Task: estimate the LAK on r2SCAN geometries result for an O atom (of a hydroxyl; neighbours In at 2.19 Å (which has 6 O), In at 2.20 Å (5 O), In at 2.29 Å (5 O); H at 0.997 Å; 1.0 Å from the defect) at interstitial H (charge +1; as a hydroxyl; nearest metals In at 2.5 Å, In at 2.7 Å, In at 2.7 Å, Zn at 2.7 Å and Ga at 2.7 Å) in amorphous InGaZnO4 generated with a cooling rate of 3 K/ps (remark: such values missed their lab check; a learned potential made the glass).
Answer: C_Q(¹⁷O) -4.87 MHz and asymmetry parameter η of the electric field gradient tensor 0.19